{"formula": "hydrogen-terminated Si(001)-2×1 surface, in-plane strain −3.0% (positive = tensile)", "case": "reaction Si2H6(g) + H* → SiH3* + SiH4(g) (exchange with a surface group; the molecule's Si atom gives one of its own H atoms to the leaving group, and takes the surface's) at a surface Si atom, 2.22 nm² cell", "xc": "transition-state theory on ωB97M-V//r²SCAN+rVV10", "remark": "not checked against measurements", "log₁₀ of the first-order rate constant for reaction from the adsorbed state, in s⁻¹, at 800 °C": 4.2, "log₁₀ of the first-order rate constant for reaction from the adsorbed state, in s⁻¹, at 1000 °C": 5.5}
{"formula": "non-crystalline SiO2 bearing 4.1 surface OH groups per nm²", "case": "reaction O-H* + Si2H6 → O-SiH2(SiH3)* + H2 (first ligand exchange), 1.45 nm² cell", "xc": "transition-state theory on rev-vdW-DF2//r²SCAN+rVV10", "remark": "r2SCAN+rVV10 missed its lab check on barriers; one patch of a glass that a learned potential made", "log10 of the first-order rate constant in s⁻¹ for barrier crossing from the adsorbed state at 300 °C": -1.5, "log10 of the first-order rate constant in s⁻¹ for barrier crossing from the adsorbed state at 400 °C": 0.2}